Computed values

Ca₃Pd₄Si₂ in C2/m, No. 12 by DFT-r2SCAN -> V/N 20.6 Å³/atom